Calculated properties

BaCeAgSeS2 (space group Cmcm, no. 63) was studied in r2SCAN+rVV10, where its occupation n_4d per Ag atom equals 9.7, its occupied Ag 4d band center relative to the valence band maximum equals -4.97 eV, its occupation n_5p per Ba atom equals 6.0, its occupied Ba 5p band center relative to the valence band maximum equals -13.82 eV, its occupation n_5d per Ce atom equals 1.8 and its occupation n_4f per Ce atom equals 1.3.
LiBiUS4 (space group Imma) was studied in r2SCAN+rVV10 shifted to the HSE06 gap, where its static refractive index n(0) equals 2.41, its high-frequency relative permittivity equals 5.82, its n(589 nm) equals 2.54, its optical birefringence (λ → ∞) equals 0.102, its birefringence (λ = 589 nm) equals 0.160 and its threshold energy for direct absorption of 1 per micrometer equals 2.64 eV.
Within r2SCAN, HfNiZn11 (space group C2/m) is found to have a Re(ε) at 633 nm of 0.59 and an imaginary part of the dielectric function at 633 nm of 21.
Within r2SCAN+rVV10, C6H17NO2P2 (space group P-1, no. 2) is found to have an E above hull of 69 meV/atom, a crystal binding energy relative to isolated atoms of 4.09 eV/atom and a ρ_calc of 1.42 g/cm³.
Ca3Rh2Ga9 (space group Immm) was studied in r2SCAN, where its average partial charge on calcium by Bader partitioning equals 1.35 e, its average partial charge on rhodium by Bader partitioning equals -0.89 e and its average partial charge on gallium by Bader partitioning equals -0.25 e.
Within r2SCAN+U, PbNi2GeO6 (space group R3) is found to have an average partial charge on lead by Bader partitioning of 2.11 e, an average partial charge on nickel by Bader partitioning of 1.32 e, an average partial charge on germanium by Bader partitioning of 2.49 e and an average partial charge on oxygen by Bader partitioning of -1.21 e.
Within r2SCAN, TiCu2Al3 (space group Cmmm, no. 65) is found to have an electric field gradient V_zz at Ti of -0.83 ×10²¹ V/m², an asymmetry parameter η of the Ti EFG tensor of 0.36, a magnitude of e²qQ/h at the Ti site of 4.96 MHz, a highest Ti NQR frequency of 1.05 MHz, an electric field gradient V_zz at Cu of 1.51 ×10²¹ V/m² and an asymmetry parameter η of the Cu EFG tensor of 0.32.
C4H18Cl6Hg3N2O2S2 (space group P-1) was studied in r2SCAN+rVV10, where its average partial charge on chlorine by Bader partitioning equals -0.63 e.
FrCuMgSe2 (space group Cmme, no. 67) was studied in r2SCAN+rVV10, where its cell volume per atom equals 28.9 Å3/atom.
Within r2SCAN, MoMn2P12 (space group C2/c) is found to have an average partial charge on molybdenum by Bader partitioning of 0.98 e, an average partial charge on manganese by Bader partitioning of 0.53 e and an average partial charge on phosphorus by Bader partitioning of -0.17 e.
Within r2SCAN+rVV10, Sr4SeBr6 (space group P42/nmc) is found to have a ΔH_f of -2.37 eV/atom.
Within r2SCAN+rVV10, La2NIBr2 (space group C2/m, no. 12) is found to have an electron DOS effective mass of 2.3 m_e, an effective density of states in the conduction band at 300 K of 8.8e+19 cm^-3, a CB1–CB2 separation of 1.20 eV, an effective hole mass of 2.5 m_e, a DOS effective mass m*_DOS (holes) of 6.1 m_e and a valence band effective density of states N_v at 300 K of 3.8e+20 cm^-3.
tetragonal cerium dicarbide was studied in r2SCAN, where its ε_2 at 3 eV excluding the intraband (Drude) term equals 3.3 and its ε_2 at 5 eV excluding the intraband (Drude) term equals 2.7.
KLiTeCl6 (space group P312) was studied in r2SCAN+rVV10, where its minimum Li–Cl interatomic distance equals 2.55 Å, its minimum Te–Cl interatomic distance equals 2.56 Å and its minimum K–Cl interatomic distance equals 3.08 Å.
Within r2SCAN, Sc2Pd3Cu4 (space group C2/m, no. 12) is found to have a cell volume per atom of 14.5 Å3/atom.
CsRbIn2Cl8 (space group I-4) was studied in r2SCAN+rVV10, where its magnitude of e²qQ/h at the Rb site equals 0.328 MHz and its highest Rb NQR frequency equals 0.164 MHz.
Within r2SCAN shifted to the HSE06 gap, Ta2FeNiSn2 (space group I-42d, no. 122) is found to have a static refractive index n(0) of 4.47, a high-frequency relative permittivity of 20.0, a n(589 nm) of 6.84, an optical birefringence (λ → ∞) of 0.045, a birefringence (λ = 589 nm) of 0.155 and a threshold energy for direct absorption of 1 per micrometer of 1.61 eV.
Within r2SCAN, Ag2SnSiS4 (space group Pmn21, no. 31) is found to have an occupation n_4d per Ag atom of 9.9, an occupied Ag 4d band center relative to the valence band maximum of -3.07 eV, an occupation n_5s per Sn atom of 1.8, an occupied Sn 5s band center relative to the valence band maximum of -5.44 eV, an occupation n_5p per Sn atom of 1.7 and an occupation n_3p per Si atom of 2.2.
CrFe12Ge3 (space group Pm-3m, no. 221) was studied in r2SCAN, where its occupation n_4p per Ge atom equals 3.4 and its E_F-referenced center of mass of the occupied Ge 4p partial DOS equals -4.67 eV.
Within r2SCAN+U, Ba2Fe3O8 (space group P-1) is found to have a rigidity modulus of 37.7 GPa, a Young's modulus E of 99.3 GPa, a Poisson ratio (ν) of 0.32, a ρ_calc of 5.18 g/cm³, a bulk modulus (K) of 87.2 GPa and a universal anisotropy index (5G_V/G_R + K_V/K_R − 6) of 1.5.
Ba6AgTe2I3 (space group C2/m, no. 12) was studied in r2SCAN+rVV10, where its mean Bader atomic volume of silver equals 53.3 Å^3, its mean Bader atomic volume of barium equals 31.6 Å^3, its mean Bader atomic volume of tellurium equals 54.8 Å^3 and its mean Bader atomic volume of iodine equals 54.0 Å^3.
CaYPt10 (space group Pmmm, no. 47) was studied in r2SCAN, where its average partial charge on calcium by Bader partitioning equals 1.51 e, its average partial charge on yttrium by Bader partitioning equals 1.98 e and its average partial charge on platinum by Bader partitioning equals -0.35 e.
RbLi6BiO6 (space group R-3m, no. 166) was studied in r2SCAN, where its calculated smallest direct gap equals 2.31 eV and its calculated band gap with SOC equals 2.34 eV.
Ra2BrCl3 (space group P-4m2, no. 115) was studied in r2SCAN+rVV10, where its effective hole mass parallel to the ab plane equals 1.4 m_e and its m*_h,∥c equals 21 m_e.